Computed values

| Compound | Space group | Case | Method | Remark | Result |
|---|---|---|---|---|---|
| reaction of SiClF(CH<sub>3</sub>)<sub>2</sub> with HF to form SiClF<sub>2</sub>CH<sub>3</sub> and CH<sub>4</sub> in the gas phase | - | - | PW6B95-D3(BJ)//ωB97X-D3(BJ) | - | ΔH of reaction at 298 K -146.0 kJ/mol |
| bare Rh(111) | - | C atom (in C5H5Co; bonded to H, 2 C and Co; one of 5 alike) of the adsorbed product of the step Co(C5H5)(CO)* → Co(C5H5)* + CO* (earlier: CoCp(CO)2 dissociates at its bond to CO), coverage 1.01 per nm² | r2SCAN ΔSCF on r2SCAN+rVV10 geometries | not checked against measurements; may be in another magnetic state; the product may have lower forms | core-level C 1s binding-energy shift (relative to C bonded to H, 2 C and Co in gaseous CoCp(CO)2, after adding the adsorbate-free surface's work function) -1.83 eV; initial-state part of the C 1s shift (relative to C bonded to H, 2 C and Co in gaseous CoCp(CO)2, after adding the adsorbate-free surface's work function) 0.52 eV; final-state (screening) part of the C 1s shift (relative to C bonded to H, 2 C and Co in gaseous CoCp(CO)2, after adding the adsorbate-free surface's work function) -2.35 eV |
| bare zinc-blende ZnS(110) | - | surface Zn atom (bonded to 3 S, and to Cl of the adsorbate; 2.2 Å below the adsorbate-free surface's top heavy atom) beside reacted SiCl4 (split into Cl3Si (on S and Zn) and Cl (on Zn)), coverage 0.82 per nm² | r2SCAN on r2SCAN+rVV10 geometries | other products may be lower | Zn Bader charge (ground state) 0.98 e; Bader atomic charge q(Zn) in the core-hole final state, hole charge counted 1.48 e |
| atomic H on the TiN(100) surface | - | 1.4 H atoms/nm², most stable site | rev-vdW-DF2 | run without spin, though it may be magnetic | maximum atomic displacement d<sub>max</sub> in the host 0.22 Å; host-lattice distortion energy E<sub>dist</sub> 0.40 eV |
| dangling bond on a Ga atom bonded to three N, with H added, near the interface of SiO<sub>2</sub> on the polar orientations of GaN | - | 0.6 Å into the GaN from interface 1, the Ga face, (0001), of GaN against SiO2 | r²SCAN | one site in one model; this method missed its lab check | Ga–H separation at charge state 0 1.526 Å; ω<sub>e</sub> of the Ga-H stretch, charge state 0 2149 1/cm; anharmonic ν(Ga-H), q = 0 2109 1/cm; harmonic vibrational frequency of the Ga-D stretch, charge 0 1531 1/cm; Ga-D stretch frequency including anharmonicity, defect charge 0 1510 1/cm |
| BaZrO3 | Pm-3m | cubic perovskite structure, in tension along [100], other stresses relaxed | r²SCAN | past the first instability in r2SCAN | true tensile stress at 20% strain 21.8 GPa; true tensile stress at 22.5% strain 21.9 GPa; true tensile stress at 25% strain 21.8 GPa; true tensile stress at 27.5% strain 21.4 GPa |
| beta-gallium sesquioxide | - | Ca–F complex (Ca<sub>Ga</sub>–F<sub>O</sub>), charge +1, spin 1/2, on the O site with 3 Ga at a mean 1.91 Å and the Ga site with 6 O at a mean 2.00 Å, about C1 symmetry, nucleus: Ga with 4 O at 1.80 to 1.90 Å, 1.9 Å from the atom with the most spin | HSE | the isotropic part lacks core polarization | isotropic hyperfine parameter a(⁶⁹Ga) -73.6 MHz; dipolar hyperfine coupling T(⁶⁹Ga) (A∥ = A<sub>iso</sub> + 2T) 2.00 MHz |
| zinc-blende GaAs | F-43m | interstitial As, net spin 0 μB at charge +1 and 1 μB at charge 0, in a metastable form at charge +1 | r²SCAN | such energies were too low in their lab check | vertical PL energy, conduction band electron captured by the defect at q = +1 0.65 eV; vertical photoionisation energy for electron release from charge state 0 0.95 eV; vertical optical ionization energy, hole to the valence band, initial charge state +1 0.30 eV |
| amorphous In-Ga-Zn oxide (In:Ga:Zn = 2:1:2) | - | O atom (neighbours Ga at 1.90 Å (which has 4 O), Zn at 2.07 Å (5 O), In at 2.08 Å (4 O), Zn at 2.08 Å (3 O); 2.57 Å from the defect) at interstitial H (charge -1; as H on metal; nearest metals Zn at 1.6 Å, In at 2.1 Å, In at 2.6 Å, In at 3.0 Å and In at 3.4 Å) | r²SCAN | such values missed their lab check; a learned potential made the glass; usually not the lowest form at this charge | ¹⁷O C_Q 2.54 MHz; η<sub>Q</sub> 0.78 |
| monoclinic hafnium(IV) oxide | - | Mg–Ta complex (Mg<sub>Hf</sub>–Ta<sub>Hf</sub>), charge 0, spin 1/2, about C1 symmetry, nucleus: Hf with 7 O at 2.03 to 2.21 Å, 2.17 Å from the atom with the most spin | PBEsol on HSE06 geometries | this charge is never the stable one; the isotropic part lacks core polarization | A<sub>iso</sub>(¹⁷⁷Hf) -15.1 MHz; ¹⁷⁷Hf anisotropic hyperfine parameter b (A∥ = a + 2b) -0.53 MHz |
| gaseous SiF3(OMe) | - | name: trifluoro(methoxy)silane | binary-encounter-Bethe (BEB) theory on G0W0 levels//ωB97X-D3(BJ) | this method missed its lab check | peak electron-impact TICS 9.75 Å² |
| wurtzite AlN | P63mc | B on Al's site next to Y on Al's site, in its lowest form at each charge | DD-r2SCAN | not checked against measurements | lowest principal value of the defect elastic dipole, q = -1, Fermi energy at the valence-band maximum (expansion positive) -3.0 eV; intermediate principal component of the defect elastic dipole in charge state -1, Fermi energy at the valence-band maximum, positive for a defect that expands the host 11.4 eV; largest principal elastic dipole component, q = -1, Fermi level referenced to and set at the VBM (positive sign for lattice dilation) 31.1 eV |